According to PBE, the (110) surface of antifluorite Li2S (space group Fm-3m) (10.1 Å film) has an ionization energy of 5.4 eV.